Crystal & Symmetry & measured & Theory & Remark & Result \\
\hline
Ge & P63/mmc & Ge (fcc, Fd-3m): density = 5.32 g/cm³ (293 K) & DFT-PBEsol & - & density 6.522 g/cm³; mean distance to the nearest neighbour 2.929 Å; lattice constant a 2.929 Å; lattice constant c 9.953 Å; mean distance from the Ge site to its 12 nearest neighbours 2.969 Å \\
La2CrFeO6 & Fm-3m & - & DFT-PBE & not the ground state & density 6.629 g/cm³; mean distance to the nearest neighbour 2.109 Å; lattice constant a 7.844 Å; mean distance from the Cr site to its 6 nearest neighbours 1.937 Å \\
Pb2SnTiO6 & P4/mmm & - & DFT-r2SCAN & - & density 8.695 g/cm³; mean distance to the nearest neighbour 2.140 Å; lattice constant a 4.021 Å; lattice constant c 7.995 Å; mean distance from the Sn site to its 6 nearest neighbours 2.030 Å \\
Ag3BiO3 & R3c & - & DFT-PBEsol & - & density 8.483 g/cm³; mean distance to the nearest neighbour 2.095 Å; lattice constant a 9.219 Å; lattice constant c 9.265 Å; mean distance from the Bi site to its 3 nearest neighbours 2.130 Å \\